Calculated properties

Crystal, Case, Theory, Remark, Result
amorphous Al2O3/bixbyite In2O3(001) heterostructure containing a near-interface N_O center with extra H, 7.2 Å into the bixbyite In2O3 from interface 1, HISS, one site in one model; the defect moves or rebonds away from this site; an unsure charge correction; the passivant doesn't stay bonded at the defect; includes a wider rearrangement of the stack; its depth differs with its charge; not checked against measurements, "binding energy of H relative to a free H atom (positive if bound), charge state +5 before and after binding 4.68 eV; binding energy with respect to free atomic hydrogen for a mid-gap Fermi level in bixbyite-type In2O3 (positive means favourable) 3.87 eV"
V_Ga + H near the Si3N4/Al0.25Ga0.75N interface (polar faces), "3.2 Å into the Al0.25Ga0.75N from interface 1, the metal face, (0001), of Al0.25Ga0.75N against Si3N4", HISS, one site in one model; not checked against measurements, "binding energy of H relative to a free H atom (positive if bound), charge state 0 before and after binding 4.94 eV; binding energy of H relative to a free H atom (positive if bound), charge state -1 before and after binding 5.03 eV; binding energy of H relative to a free H atom (positive if bound), charge state -2 before and after binding 5.05 eV; H binding energy relative to the gas-phase atom (positive when bound, E_F midway between the VBM and CBM of Al0.25Ga0.75N) 5.03 eV; E_b vs. free H atom (E_F = E_c of Al0.25Ga0.75N, > 0 if bound) 3.32 eV"
N on O's site with added H near the interface of amorphous Al2O3 on β-Ga2O3(-201), 1.1 Å into the β-Ga2O3 from interface 1, HSE06, one site in one model; not checked against measurements, "binding energy of H relative to a free H atom (positive if bound), charge state 0 before and after binding 4.23 eV; binding energy (positive if bound) relative to a free H atom (Fermi level at mid-gap of β-Ga2O3) 4.23 eV; binding energy (positive if bound) relative to a free H atom (Fermi level at the CBM of β-Ga2O3) 3.00 eV"
H-decorated O vacancy near the interface of amorphous HfO2 on amorphous SiO2, 5.5 Å into the amorphous SiO2 from interface 1, r2SCAN, one site in one model; the passivant doesn't stay bonded at the defect; its depth differs with its charge; not checked against measurements, "H binding energy with E_F at the conduction band edge of a-HfO2 (free-atom reference, positive = bound) 2.63 eV"